Calculations on NH2 adsorbed on bare Si0.5Ge0.5(100), with buckled dimers (p(2×2)) (coverage 0.82 per nm², intact) with r²SCAN+rVV10 (remark: one random arrangement of the alloy) yield a shortest bond from adsorbate N to surface Si of 1.72 angstrom and a maximum change in N–H bond length upon adsorption of -0.017 angstrom.

Calculations on NH3/CoSi2(111), clean surface, Si-Co-Si trilayer termination (adsorbed without dissociation, 0.91/nm²) with rev-vdW-DF2 yield a shortest bond from adsorbate N to surface Si of 1.98 angstrom.

With RPBE, we obtain for atomic N adsorbed on bare NiSi(010), in the setting Pnma, whose b is the shortest axis (areal density of adsorbates: 0.89 nm⁻²) (remark: the thin slab distorts; the surface is metastable, as it has a lower form) a shortest bond from adsorbate N to surface Si of 1.76 angstrom.

Calculations on (CH3)3CNH adsorbed on the Si-terminated (10-11) surface of hexagonal MoSi2 with rev-vdW-DF2 yield a shortest N–Si bond length between adsorbate and surface of 1.84 angstrom, a shortest N–Mo bond length between adsorbate and surface of 2.35 angstrom, a max. C-C bond length (adsorbate) of 1.54 angstrom and a d_C–N of the adsorbed species of 1.52 angstrom.

Calculations on CH3N adsorbed on the Si-terminated Mo5Si3(110) surface with rev-vdW-DF2 yield a shortest N–Si bond length between adsorbate and surface of 1.82 angstrom, a shortest N–Mo bond length between adsorbate and surface of 2.13 angstrom, a d_C–H of the adsorbed species of 1.10 angstrom and a d_C–N of the adsorbed species of 1.47 angstrom.

With r²SCAN+rVV10, we obtain for N2H4/Si(100)-(2×1)-F (one F bonded to each dimer atom) (adsorbed without dissociation, 0.85/nm²) a shortest bond from adsorbate N to surface Si of 2.09 angstrom, a shortest H···F hydrogen-bond distance (adsorbate N-H donor) of 2.17 angstrom, a maximum change in N–H bond length upon adsorption of 0.009 angstrom and a maximum adsorption-induced N–N bond length change of 0.003 angstrom.

With rev-vdW-DF2, we obtain for N(CH3)2 on Si-precovered (8.8 nm⁻²), Si-terminated C54-TiSi2(111) (A = 1.82 nm²) (remark: the surface itself rearranges; the search may have missed a lower arrangement of the layer) a shortest N–Si bond length between adsorbate and surface of 1.92 angstrom, a d_C–H of the adsorbed species of 1.10 angstrom and a d_C–N of the adsorbed species of 1.48 angstrom.

With rev-vdW-DF2, we obtain for NH2 adsorbed on the Si-terminated TaSi2(10-12) surface a shortest N–Si bond length between adsorbate and surface of 1.82 angstrom, a shortest N–Ta bond length between adsorbate and surface of 2.30 angstrom and a d_N–H of the adsorbed species of 1.02 angstrom.

With rev-vdW-DF2, we obtain for SiCl2N(C(CH3)(NCH3))(CH3) adsorbed on Si-terminated IrSi(011) (axes b < a < c) (remark: some starts fell apart, so it may be short-lived) a shortest N–Si bond length between adsorbate and surface of 1.86 angstrom, a shortest Si–Ir bond length between adsorbate and surface of 2.28 angstrom, a r_max(C–N), adsorbate-internal bonds of 1.47 angstrom, an intra-adsorbate C–C bond length of 1.50 angstrom, a d_N–Si of the adsorbed species of 1.83 angstrom and a r_max(Si–Cl), adsorbate-internal bonds of 2.15 angstrom.

With rev-vdW-DF2, we obtain for CH3CH(CH3)NC(CH3)N on the Co/Si-terminated (100) surface of CoSi a shortest N–Si bond length between adsorbate and surface of 1.75 angstrom, a shortest N–Co bond length between adsorbate and surface of 1.94 angstrom, a max. C-C bond length (adsorbate) of 1.53 angstrom and a r_max(C–N), adsorbate-internal bonds of 1.48 angstrom.

Calculations on NO adsorbed on Si-terminated NbSi2(10-12) with rev-vdW-DF2 (remark: the surface itself rearranges; some starts fell apart, so it may be short-lived) yield a shortest N–Si bond length between adsorbate and surface of 1.82 angstrom, a shortest N–Nb bond length between adsorbate and surface of 2.09 angstrom, a shortest O–Nb bond length between adsorbate and surface of 2.17 angstrom and a d_N–O of the adsorbed species of 1.41 angstrom.

Calculations on CH3CH(CH3)N adsorbed on the Si-terminated NiSi2(111) surface with rev-vdW-DF2 yield a shortest N–Si bond length between adsorbate and surface of 1.88 angstrom, a shortest N–Ni bond length between adsorbate and surface of 2.12 angstrom, a max. C-C bond length (adsorbate) of 1.53 angstrom and a d_C–N of the adsorbed species of 1.50 angstrom.